DFT results

According to HSEsol, an isolated sheet of Se2 V1 (uniaxial strain ε_xx = +1%, x ∥ shortest lattice vector) (remark: not the ground state; doubtful) has a net spin moment of 0.40 Bohr magnetons per atom.
At the revPBE level, Al1 Fe1 N2 O8 (C2) shows a net spin moment of 0.42 Bohr magnetons per atom.
According to PBEsol, Li7Mn4CoO12 (C2) (+1% biaxial strain in the (001) plane) (remark: not the ground state) has a net spin moment of 0.58 Bohr magnetons per atom.
At the PBE level, Re1 Se4 W1 (P-6m2) shows a net spin moment of 0.06 Bohr magnetons per atom.
According to PBE+U, Cr3 Fe1 Na2 O8 (C2/m) has a net spin moment of 0.86 Bohr magnetons per atom.
According to PBEsol, Fe2 O6 Pb1 Sn1 (R3) (+4.5% [1-100]/[11-20] shear strain) has a net spin moment of 0.00 Bohr magnetons per atom.
At the PBE level, Ni2 Pd1 (I4/mmm) (spin-polarized, FM) shows a net spin moment of 0.54 Bohr magnetons per atom.
According to PBEsol, Co1 Se1 (P6₃/mmc) (at the lattice parameters of TiSe) has a net spin moment of 0.44 Bohr magnetons per atom.
At the PBEsol level, SbFeO2F2 (C2/c) (-1% biaxial strain in the (100) plane) shows a net spin moment of 0.00 Bohr magnetons per atom.
At the RPBE level, MoCoZn2 (P4/mmm) (+6.75% shear strain between [001] and [110]) shows a net spin moment of 0.42 Bohr magnetons per atom.
According to LDA, rutile MoO2 (P42/mnm) (-2% uniaxial strain along [110]) has a net spin moment of 0.55 Bohr magnetons per atom.
According to PBE, an isolated sheet of Se8 V1 W1 Zr2 has a net spin moment of 0.10 Bohr magnetons per atom.